Simulation summary

rev-vdW-DF2 run on CH3CH2CH on tetragonal MoSi2(112) with Si termination finished: shortest C-Si distance (adsorbate C, surface Si) = 1.92 Å, max. C-H bond length (adsorbate) = 1.11 Å, r_max(C–C), adsorbate-internal bonds = 1.53 Å
rev-vdW-DF2 run on adsorbed cyclic CCCHCHCH on the NiSi(111) surface exposing both Ni and Si finished: shortest C-Si distance (adsorbate C, surface Si) = 1.86 Å, r_max(C–C), adsorbate-internal bonds = 1.52 Å, r(C–H) within the adsorbate = 1.09 Å
rev-vdW-DF2 run on CH2OH surface species on C54-TiSi2(131) with Si and Ti in the outermost layer (axis lengths a < b < c) finished: shortest C-Si distance (adsorbate C, surface Si) = 1.96 Å, shortest O-Ti distance (adsorbate O, surface Ti) = 2.13 Å, r(C–H) within the adsorbate = 1.10 Å, r(C–O) within the adsorbate = 1.49 Å, r(O–H) within the adsorbate = 0.97 Å
rev-vdW-DF2 run on CH3NCHC on the mixed cobalt/silicon-terminated CoSi (100) surface finished: shortest C-Si distance (adsorbate C, surface Si) = 1.83 Å, shortest C-Co distance (adsorbate C, surface Co) = 2.18 Å, shortest N-Co distance (adsorbate N, surface Co) = 1.94 Å, d(C–C) in the adsorbate = 1.45 Å, r(C–H) within the adsorbate = 1.10 Å, max. C-N bond length (adsorbate) = 1.46 Å
rev-vdW-DF2 run on CH2CH on the mixed cobalt/silicon-terminated CoSi2 (110) surface finished: shortest C-Si distance (adsorbate C, surface Si) = 1.87 Å, shortest C-Co distance (adsorbate C, surface Co) = 2.07 Å, max. C-H bond length (adsorbate) = 1.10 Å, d(C–C) in the adsorbate = 1.41 Å
rev-vdW-DF2 run on CH3CCHC(CH2)O adsorbed on the Si-terminated NiSi2(111) surface finished: shortest C-Si distance (adsorbate C, surface Si) = 1.87 Å, shortest C-Ni distance (adsorbate C, surface Ni) = 2.12 Å, shortest O-Si distance (adsorbate O, surface Si) = 1.68 Å, r_max(C–C), adsorbate-internal bonds = 1.54 Å, r(C–O) within the adsorbate = 1.46 Å
rev-vdW-DF2 run on CHCHCHCHCH(ads) on PtSi(011) (b < a < c setting) with outermost Si layer finished: shortest C-Si distance (adsorbate C, surface Si) = 1.84 Å, r_max(C–C), adsorbate-internal bonds = 1.42 Å
rev-vdW-DF2 run on CH2CHCHC adsorbed on the Si-terminated Mo3Si(110) surface finished: shortest C-Si distance (adsorbate C, surface Si) = 1.90 Å, shortest C-Mo distance (adsorbate C, surface Mo) = 2.06 Å, r_max(C–C), adsorbate-internal bonds = 1.47 Å, max. C-H bond length (adsorbate) = 1.10 Å